| Formula | Symmetry | System | Method | Remark | Three-axis-averaged transverse orbital Δρ/ρ(0) at Bℓ = 100 T nm (ℓ the mean free path) [%] | Three-axis-averaged transverse orbital Δρ/ρ(0) at Bℓ = 1000 T nm (ℓ the mean free path) [%] | Ordinary (orbital) longitudinal magnetoresistance averaged over three axes at a field–mean-free-path product of 100 T nm [%] | Ordinary (orbital) longitudinal magnetoresistance averaged over three axes at a field–mean-free-path product of 1000 T nm [%] |
|---|---|---|---|---|---|---|---|---|
| YRu4Sn6 | I-42m | r2SCAN structure | LAK + Boltzmann transport with a constant mean free path | not checked against measurements | 1.0 | 38 | 0.49 | 19 |